r2SCAN meta-GGA gives HfWCN in P3m1, No. 156 an E_form of -0.69 eV atom⁻¹.